Calculated properties

| Crystal | Symmetry | Case | Method | Remark | Result |
|---|---|---|---|---|---|
| Mo<sub>2</sub>Si<sub>10</sub>TaW<sub>2</sub> | No. 139 | - | vdW-DF3-opt1 | - | density of states within about 0.4 eV of the Fermi energy 0.175 states/eV per atom |
| Ag<sub>2</sub>Se<sub>3</sub>Sn | No. 43 | neutral point defect V<sub>Ag</sub> (site 3 of 3), 24-site supercell, all Δμ = 0 relative to the elemental phases | r²SCAN | - | formation energy 0.74 eV |
| BaCrO<sub>6</sub>Se | No. 5 | neutral point defect Ne<sub>i</sub>, cell size N<sub>atoms</sub> = 27 | r²SCAN | - | largest displacement of a host atom 0.048 angstrom |
| FeSiTa | No. 62 | (1 0 0)-oriented surface, d<sub>slab</sub> = 9.2 Å | r²SCAN | - | average nearest-neighbor distance ⟨d<sub>NN</sub>⟩ 2.411 angstrom; height difference between the highest and lowest nuclei in the film 9.080 angstrom; shortest interatomic contact 2.273 angstrom |
| ordered Mg<sub>0.4</sub>Cd<sub>0.2</sub>Zn<sub>0.4</sub>O | No. 119 | point defect Sb<sub>Cd</sub>, 1-in-5 replacement | PBEsol+D3 | doubtful: it includes the strain energy of another functional's geometry | substitutional energy 1.55 eV |
| Ag<sub>3</sub>Co<sub>2</sub>CuSn<sub>2</sub> | No. 166 | - | GGA-PBEsol | - | density of states within about 0.4 eV of the Fermi energy 0.621 states/eV per atom |
| Al<sub>3</sub>NbRu<sub>6</sub>Ti<sub>2</sub> | No. 12 | - | HSE12 | - | density of states within about 0.4 eV of the Fermi energy 0.502 states/eV per atom |
| In2TeS | Pmn21 | (110) surface, 15.6 Å film | GGA-PBEsol | - | ionization energy 4.99 eV |
| CaGe<sub>2</sub>Pd<sub>4</sub> | No. 136 | (0 0 1)-oriented surface, d<sub>slab</sub> = 3.9 Å | HSE | - | density of states within about 0.2 eV of the Fermi energy 0.440 states/eV per atom |
| B<sub>3</sub>NbSc | No. 63 | neutral point defect B<sub>i</sub>, cell size N<sub>atoms</sub> = 50 | GGA-PBEsol | - | density of states within about 0.4 eV of the Fermi energy 0.281 states/eV per atom |
| ordered Hf<sub>0.5</sub>Zr<sub>0.5</sub>NbSn | No. 107 | neutral point defect Nb<sub>Sn</sub> (next to 1 Hf, 4 Nb and 4 Zr), 30-site supercell, all Δμ = 0 relative to the elemental phases | GGA-PBEsol | - | formation energy 3.00 eV |
| CsVN2 | Fd-3m | - | r²SCAN | - | compression modulus 116 GPa |